Computed values

Q: What does r2SCAN+rVV10 give for the Ag(111) surface carrying 20.8 adsorbed fluorine atoms per nm², with no termination before adsorption (lateral cell area of 0.86 nm²) (remark: a rebuilt layer, which a real surface needn't reach)?
A: The mean Bader charge (added F bonded to 6 Ag, with at least one of those over 0.6 Å above it) is -0.73 e and the mean F-Ag bond length (added F bonded to 6 Ag, with at least one of those over 0.6 Å above it) is 2.445 Å.

Task: estimate the r2SCAN+rVV10 result for the W(110) surface carrying 10.6 adsorbed nitrogen atoms per nm², with no termination before adsorption (lateral cell area of 0.85 nm²) (remark: a rebuilt layer, which a real surface needn't reach).
Answer: mean Bader charge (added N bonded to 4 W) -1.46 e and mean N-W bond length (added N bonded to 4 W) 2.084 Å

Q: What does r2SCAN+rVV10 give for initially bare tetragonal SrTiO3(001), SrO-ended, after adsorbing 5.0 HBr per nm² (1.21 nm² cell) (remark: a rebuilt layer, which a real surface needn't reach)?
A: The mean Bader charge (added H bonded to 1 O) is 0.58 e and the mean H-O bond length (added H bonded to 1 O) is 0.974 Å.

Task: estimate the r2SCAN+rVV10 result for a rearranged form of bare C54-TiSi2(001), after adsorbing 7.7 Br per nm² (lateral cell area of 1.57 nm²) (remark: a rebuilt layer, which a real surface needn't reach).
Answer: mean Bader charge (added Br bonded to 1 Ti) -0.53 e and mean Br-Ti bond length (added Br bonded to 1 Ti) 2.418 Å

Q: What does r2SCAN+rVV10 give for N/Si(100), coverage 10.2 N nm⁻², adsorbed on the clean p(2×2) buckled-dimer reconstruction (lateral cell area of 1.18 nm²) (remark: a rebuilt layer, which a real surface needn't reach)?
A: The mean Bader charge (added N bonded to 3 Si, with at least one of those over 0.6 Å above it) is -2.35 e and the mean N-Si bond length (added N bonded to 3 Si, with at least one of those over 0.6 Å above it) is 1.768 Å.

Q: What does r2SCAN+rVV10 give for O-modified Ir(111) (0.25 ML O in fcc threefold hollows, 2×2) with 11.8 F per nm² adsorbed (lateral cell area of 1.02 nm²) (remark: a rebuilt layer, which a real surface needn't reach; r2SCAN+rVV10's magnetism here may be an artefact)?
A: The mean Bader charge (added F bonded to 1 Ir) is -0.49 e and the mean F-Ir bond length (added F bonded to 1 Ir) is 1.886 Å.

Task: estimate the r2SCAN+rVV10 result for initially clean anatase TiO2(001) after substitution of 3.1 O atoms per nm², each by 2 Br (lateral cell area of 1.28 nm²) (remark: a rebuilt layer, which a real surface needn't reach; the starting surface has a lower form).
Answer: mean Bader charge (added Br bonded to 1 Ti) -0.51 e and mean Br-Ti bond length (added Br bonded to 1 Ti) 2.394 Å

Task: estimate the r2SCAN+rVV10 result for restructured clean m-ZrO2(001) after adsorption of 5.6 HBr molecules per nm² (lateral cell area of 1.07 nm²) (remark: a rebuilt layer, which a real surface needn't reach).
Answer: mean Bader charge (added Br bonded to 1 Zr) -0.67 e and mean Br-Zr bond length (added Br bonded to 1 Zr) 2.753 Å